Calculated properties

| compound | case | method | remark | change in the cell's outward dipole (with the products adsorbed, from the surface before the step) [e Å] |
|---|---|---|---|---|
| a-SiO2 with 2.1 OSiMe3/nm² and 2.1 OH/nm² | etch step (*O)3Si(OSi(CH3)3) + H2O(g) → (*O)2Si(OH)(OSi(CH3)3) + *OH (H2O breaking the Si-O back bond), initial d(Si-O) = 1.59, 1.61, 1.65, 1.65 Å at the reacting Si, 1.65 Å bond broken, cell area 1.45 nm² | r2SCAN+rVV10 | one patch of a glass that a learned potential made; one site of one small amorphous model | 0.03 |